GGA-PBE predicts that CdI2-type PdTe$_2$ has a density of states N(E) averaged over approximately E$_F$ ± 0.2 eV of 0.480 states/eV per atom.
GGA-PBEsol predicts that MnP-type PtGe has a density of states N(E) averaged over approximately E$_F$ ± 0.2 eV of 0.246 states/eV per atom.
r²SCAN+rVV10 gives the (001) surface of CoWP (space group Pnma) (10.0 Å film) a density of states N(E) averaged over approximately E$_F$ ± 0.2 eV of 0.571 states/eV per atom.
PW91 gives a (001) film of CuAuSn (about 13 Å thick) a density of states N(E) averaged over approximately E$_F$ ± 0.2 eV of 0.459 states/eV per atom.
PW91 predicts that the (110) facet of ZrTaC$_2$ (space group No. 123) (4.6 Å thick film) has a density of states N(E) averaged over approximately E$_F$ ± 0.2 eV of 0.313 states/eV per atom.
PBEsol+D3(BJ) gives CuBr$_2$ (space group No. 12) a density of states N(E) averaged over approximately E$_F$ ± 0.2 eV of 0.661 states/eV per atom and a ⟨v$_F$⟩ of 3.531 10⁵ m/s.
WC predicts that a (110) surface slab of ordered Hg$_{0.5}$Mg$_{0.5}$S (approximately 11 Å thick, {100} in cubic notation) (remark: doubtful) has a density of states N(E) averaged over approximately E$_F$ ± 0.2 eV of 0.159 states/eV per atom.
r²SCAN gives Pt$_2$Si (space group No. 139) a density of states N(E) averaged over approximately E$_F$ ± 0.2 eV of 0.240 states/eV per atom and a ⟨v$_F$⟩ of 11.14 10⁵ m/s.